Compound & System & Functional & Remark & Hf 4f7/2 binding energy shift relative to the substrate peak [eV] \\
\hline
hydroxylated monoclinic HfO$_{2}$($\bar{1}$11) surface (2.3 terminal OH/nm², 2.3 bridging OH/nm²) & surface Hf atom (bonded to 6 O, and to S of the adsorbate; 1.8 Å below the adsorbate-free surface's top heavy atom) beside intact adsorbed EtSH, θ = 0.76 nm⁻² & HSE06 ΔSCF on r2SCAN+rVV10 geometries & its lab check passed, but had no case like this; less sure for a transition metal in a compound & 0.12 \\